compound	case	method	remark	centroid of the minority-spin Mn d resonance in the conduction band, measured from the valence band maximum [eV]	bottom of the minority-spin Mn d level in the conduction band above the valence band edge [eV]	upper edge of the minority-spin manganese d level in the conduction band above the valence-band maximum [eV]	occupancy of the minority-spin Mn d level in the conduction band [%]	percentage of the minority-spin Mn d level in the conduction band residing on the Mn atom [%]
InGaZnO$_{4}$:Mn (R3m, 11.1% substitution on the In site, [Mn] = 1.4×10²¹ cm⁻³)	crystalline, separate Ga and Zn layers, periodic dopants (q = 0), undoped r2SCAN cell, w/o SOC	r2SCAN	not checked against measurements	4.11	3.54	5.35	0.0	71
Mn-doped Si (Fd-3m, 3.9×10²⁰ cm⁻³, 0.781 at.% substitutional Mn)	neutral dopants in a periodic supercell, undoped r2SCAN lattice parameters, without SOC	TASK on r2SCAN geometries	not checked against measurements; its carriers are neither clearly free nor bound; the valence band edge is ill-defined	2.12	1.62	2.71	0.0	37
4H-SiC (P63mc) with Mn on 2.78% of the Si sites (1.3×10²¹ cm⁻³)	periodic array of neutral dopants, site beside 4 C (quasi-cubic), at the undoped r2SCAN lattice, site symmetry 3m, no spin-orbit coupling	r2SCAN	not checked against measurements; another form is close in energy, and other methods may prefer it	2.80	2.41	3.15	0.0	73